DFT results

GGA-PBE run on (110) Ni2AuSn surface (Fm-3m), film thickness 6.5 Å finished: WF = 4.86 eV